We ran PBE on Sn3AlV12 (Pmmm, no. 47) and found that its lattice constant a is 4.900 Å, its lattice constant b is 4.975 Å and its lattice constant c is 9.819 Å. As measured, Hg4Ni (Im-3m) has a = 6.016 Å (bcc). When Hg4Ni (Im-3m, no. 229) is calculated with PBEsol, the lattice constant a is 6.033 Å, the density is 13.02 g/cm³ and the mean distance to the nearest neighbour is 2.612 Å. When LiCd2Ge (F-43m, no. 216) (at p = 3 GPa) is calculated with r2SCAN, the lattice constant a is 6.669 Å, the density is 6.815 g/cm³, the mean distance to the nearest neighbour is 2.888 Å, the shortest distance from Li to its first shell of neighbours is 2.888 Å, the longest distance from Li to its first shell of neighbours is 2.888 Å and the change in volume is -4.895 %. We ran r2SCAN on Ta3Nb2C5 (C2/m) and found that its lattice constant a is 9.996 Å, its lattice constant b is 4.477 Å, its lattice constant c is 7.070 Å, its density is 11.70 g/cm³, its mean distance to the nearest neighbour is 2.226 Å and its β of the conventional cell is 135.0 °. We ran PBEsol on CdZn2Mg3S3Se3 (P31m, no. 157) and found that its lattice constant a is 7.030 Å, its lattice constant c is 6.556 Å, its density is 3.841 g/cm³, its mean distance to the nearest neighbour is 2.410 Å, its shortest distance from Se to its first shell of neighbours is 2.438 Å and its longest distance from Se to its first shell of neighbours is 2.622 Å. We ran PBEsol on TiHfBiNaO6 (F-43m, no. 216) and found that its lattice constant a is 7.917 Å, its density is 7.418 g/cm³ and its mean distance to the nearest neighbour is 2.113 Å. We ran PBE+U on FeLi3Cs2O4 (Ibam, no. 72) and found that its lattice constant a is 5.103 Å, its lattice constant b is 10.15 Å and its lattice constant c is 12.04 Å. As measured, AlV3 (A15, Pm-3n) has a = 4.829 Å. We ran PBE on A15 AlV3 (spin-restricted) and found that its lattice constant a is 4.804 Å, its density is 5.386 g/cm³ and its mean distance to the nearest neighbour is 2.473 Å. When Mo2WNbGe8 (Pmmm, no. 47) (uniaxial strain ∥ [100]: +2%) is calculated with PBEsol, the lattice constant a is 3.377 Å, the lattice constant b is 6.582 Å, the lattice constant c is 8.237 Å, the density is 9.520 g/cm³, the mean distance to the nearest neighbour is 2.689 Å and the shortest distance from Mo to its first shell of neighbours is 2.700 Å. When NiCo2V3Si3 (P3m1, no. 156) (uniaxial strain ∥ [1-100]: -0.8%) is calculated with PBE, the lattice constant a is 3.805 Å, the lattice constant c is 9.665 Å, the density is 5.640 g/cm³, the mean distance to the nearest neighbour is 2.326 Å, the shortest distance from Ni to its first shell of neighbours is 2.327 Å and the longest distance from Ni to its first shell of neighbours is 2.583 Å. When Pt7Si4 (Imm2, no. 44) is calculated with PBEsol, the lattice constant a is 3.730 Å, the lattice constant b is 12.01 Å, the lattice constant c is 7.134 Å, the density is 15.36 g/cm³, the mean distance to the nearest neighbour is 2.423 Å and the shortest distance from Si to its first shell of neighbours is 2.358 Å. We ran r2SCAN on Pb4C3Ge (P-4m2) (-2% biaxial strain in the (001) plane) and found that its lattice constant a is 3.799 Å, its lattice constant c is 11.87 Å, its density is 9.086 g/cm³, its mean distance to the nearest neighbour is 2.366 Å, its shortest distance from Ge to its first shell of neighbours is 2.714 Å and its longest distance from Ge to its first shell of neighbours is 2.714 Å. We ran LDA on ZnAgMn6N2 (P4/mmm, no. 123) and found that its lattice constant a is 3.722 Å, its lattice constant c is 7.552 Å, its density is 8.425 g/cm³ and its mean distance to the nearest neighbour is 2.015 Å. When Zn5SSe2Te2 (R3m, no. 160) (uniaxial strain ∥ [11-20]: +2.4%) is calculated with PBE, the lattice constant a is 4.147 Å, the lattice constant c is 50.52 Å, the density is 5.031 g/cm³, the mean distance to the nearest neighbour is 2.482 Å, the shortest distance from Te to its first shell of neighbours is 2.608 Å and the longest distance from Te to its first shell of neighbours is 2.666 Å. We ran PBE on Zn2MgO3 (Cm, no. 8) ((010) biaxial strain, ε = -1%) and found that its lattice constant a is 11.82 Å, its lattice constant b is 3.332 Å, its lattice constant c is 7.667 Å, its density is 4.606 g/cm³, its mean distance to the nearest neighbour is 1.988 Å and its shortest distance from O to its first shell of neighbours is 1.976 Å. When Hf2MgO5 (Cmcm, no. 63) (at p = 7.5 GPa) is calculated with PBEsol, the lattice constant a is 3.890 Å, the lattice constant b is 10.13 Å, the lattice constant c is 10.16 Å, the density is 7.652 g/cm³, the mean distance to the nearest neighbour is 1.986 Å and the shortest distance from O to its first shell of neighbours is 1.948 Å. When BaSrHf2O6 (P4/mmm) (P4/mmm order with 33% unlike pairs) is calculated with r2SCAN, the lattice constant a is 4.134 Å, the lattice constant c is 8.268 Å, the density is 7.965 g/cm³ and the mean distance to the nearest neighbour is 2.229 Å. When ordered In0.5Ga0.5N (R3m, no. 160) is calculated with PBE, the lattice constant a is 3.393 Å, the lattice constant c is 33.49 Å, the density is 6.342 g/cm³ and the mean distance to the nearest neighbour is 2.033 Å. When NaCaO2 (P4/mmm, no. 123) is calculated with PBEsol, the lattice constant a is 3.363 Å, the lattice constant c is 4.716 Å, the density is 2.959 g/cm³ and the mean distance to the nearest neighbour is 2.358 Å. When ordered AlSe0.75S0.25 (P3m1, no. 156) ((0001) biaxial strain, ε = +1.6%) is calculated with r²SCAN+D3(BJ), the lattice constant a is 3.752 Å, the lattice constant c is 16.16 Å, the density is 3.178 g/cm³, the mean distance to the nearest neighbour is 2.425 Å, the shortest distance from Al to its first shell of neighbours is 2.363 Å and the longest distance from Al to its first shell of neighbours is 2.571 Å. We ran PBE+D3(BJ) on MoWS2Te2 (P3m1, no. 156) ((0001) biaxial strain, ε = +1.5%) and found that its lattice constant a is 3.370 Å, its lattice constant c is 12.88 Å, its density is 7.854 g/cm³, its mean distance to the nearest neighbour is 2.529 Å, its shortest distance from Mo to its first shell of neighbours is 2.433 Å and its longest distance from Mo to its first shell of neighbours is 2.713 Å. In the lab, Al8Cu4Gd (I4/mmm) shows a = 8.748, c = 5.146 Å (CeMn4Al8 type). When Al8Cu4Gd (I4/mmm, no. 139) is calculated with PBE+U, the lattice constant a is 8.863 Å and the lattice constant c is 5.122 Å. We ran PBE on LiNaClBr (R3m, no. 160) (uniaxial strain ∥ [0001]: -1.5%) and found that its lattice constant a is 3.966 Å, its lattice constant c is 19.27 Å, its density is 2.758 g/cm³, its mean distance to the nearest neighbour is 2.738 Å, its shortest distance from Na to its first shell of neighbours is 2.808 Å and its longest distance from Na to its first shell of neighbours is 2.946 Å. When BaI2 (P-62m) is measured, a = 9.147, c = 5.173 Å (anti-Fe2P type, powder, high-pressure form). When BaI2 (C23, Pnma) is measured, the density is 5.15 g/cm³. When hexagonal BaI2 is calculated with PBE, the lattice constant a is 9.229 Å, the lattice constant c is 5.253 Å, the density is 5.029 g/cm³ and the mean distance to the nearest neighbour is 3.578 Å. When NiFeMn (P3m1, no. 156) is calculated with PBEsol, the lattice constant a is 2.428 Å, the lattice constant c is 5.978 Å, the density is 9.221 g/cm³ and the mean distance to the nearest neighbour is 2.368 Å. When ZrSnSr2O6 (Amm2, no. 38) is calculated with PBE, the lattice constant a is 8.243 Å, the lattice constant b is 5.876 Å, the lattice constant c is 5.878 Å, the density is 5.612 g/cm³, the mean distance to the nearest neighbour is 2.221 Å and the shortest distance from Sr to its first shell of neighbours is 2.872 Å. We ran PBEsol on CuHf (Pm-3m, no. 221) and found that its lattice constant a is 3.200 Å, its density is 12.26 g/cm³ and its mean distance to the nearest neighbour is 2.771 Å. When ZrTiSr2O6 (P4/mmm, no. 123) (at p = 2 GPa) is calculated with PBEsol, the lattice constant a is 5.633 Å, the lattice constant c is 4.018 Å, the density is 5.344 g/cm³, the mean distance to the nearest neighbour is 2.130 Å, the shortest distance from Sr to its first shell of neighbours is 2.816 Å and the longest distance from Sr to its first shell of neighbours is 2.830 Å. We ran rev-vdW-DF2 on ScB3N4 (Imm2, no. 44) (at p = 3 GPa) and found that its lattice constant a is 2.630 Å, its lattice constant b is 9.611 Å, its lattice constant c is 5.318 Å, its density is 3.296 g/cm³ and its mean distance to the nearest neighbour is 1.523 Å. When In2Al7Ni6 (R3, no. 146) (uniaxial strain ∥ [1-100]: +2.4%) is calculated with PBE, the lattice constant a is 7.228 Å, the lattice constant c is 15.16 Å, the density is 5.685 g/cm³, the mean distance to the nearest neighbour is 2.455 Å, the shortest distance from Ni to its first shell of neighbours is 2.418 Å and the longest distance from Ni to its first shell of neighbours is 2.874 Å. When CdAgHf2 (P4mm, no. 99) ((001) biaxial strain, ε = +1.5%) is calculated with PBE, the lattice constant a is 3.247 Å, the lattice constant c is 7.988 Å, the density is 11.38 g/cm³, the mean distance to the nearest neighbour is 2.984 Å, the shortest distance from Ag to its first shell of neighbours is 2.935 Å and the longest distance from Ag to its first shell of neighbours is 3.247 Å. We ran r2SCAN on CaCu2O2 (I41/amd) (-1.6% uniaxial strain along [110]) and found that its lattice constant a is 5.214 Å, its lattice constant c is 9.581 Å, its density is 5.080 g/cm³, its mean distance to the nearest neighbour is 1.935 Å, its shortest distance from Ca to its first shell of neighbours is 2.283 Å and its longest distance from Ca to its first shell of neighbours is 2.283 Å.